compound  space group  functional  result
Ge<sub>3</sub>InLa<sub>2</sub>Pt<sub>4</sub>  No. 115  r2SCAN  nearest-neighbour Pt–Ge distance 2.46 Å; nearest-neighbour Pt–In distance 2.65 Å; nearest-neighbour La–Pt distance 3.34 Å
InRh<sub>2</sub>Zn  No. 225  r2SCAN  nearest-neighbour Rh–In distance 2.68 Å; nearest-neighbour Rh–Zn distance 2.68 Å
AgCsCu<sub>2</sub>S<sub>2</sub>  No. 12  r2SCAN+rVV10  nearest-neighbour Cu–S distance 2.15 Å; nearest-neighbour Ag–S distance 2.41 Å; nearest-neighbour Cs–S distance 3.53 Å
Ba2CdTe3  Pnma  r2SCAN+rVV10  nearest-neighbour Cd–Te distance 2.81 Å; nearest-neighbour Ba–Te distance 3.44 Å
Ag<sub>2</sub>As<sub>2</sub>CsK<sub>3</sub>  No. 6  r2SCAN+rVV10  nearest-neighbour Ag–As distance 2.54 Å; nearest-neighbour K–As distance 3.38 Å; nearest-neighbour spacing d(K–K) 3.49 Å; nearest-neighbour Cs–K distance 3.51 Å
CaPb5Te6  C2/m  r2SCAN+rVV10  nearest-neighbour Ca–Te distance 3.19 Å; nearest-neighbour Pb–Te distance 3.23 Å
PuRb<sub>4</sub>Te<sub>8</sub>Y<sub>3</sub>  No. 166  r2SCAN+rVV10  nearest-neighbour Y–Te distance 3.10 Å; nearest-neighbour Pu–Te distance 3.15 Å; nearest-neighbour Rb–Te distance 3.59 Å
Ba<sub>4</sub>Br<sub>2</sub>PbSe  No. 10  r2SCAN+rVV10  nearest-neighbour Ba–Se distance 3.32 Å; nearest-neighbour Ba–Pb distance 3.34 Å; nearest-neighbour Ba–Br distance 3.45 Å
I<sub>3</sub>O<sub>9</sub>Tl<sub>2</sub>  No. 2  r2SCAN  nearest-neighbour I–O distance 1.80 Å; nearest-neighbour Tl–O distance 2.22 Å
CaF<sub>4</sub>Mg  No. 36  r2SCAN  nearest-neighbour Mg–F distance 1.92 Å; nearest-neighbour Ca–F distance 2.29 Å
RuSn<sub>2</sub>Th<sub>6</sub>  No. 189  r2SCAN  nearest-neighbour Th–Ru distance 2.91 Å; nearest-neighbour Th–Sn distance 3.31 Å
Ag<sub>4</sub>Au  No. 12  r2SCAN  nearest-neighbour spacing d(Ag–Ag) 2.89 Å; nearest-neighbour Ag–Au distance 2.90 Å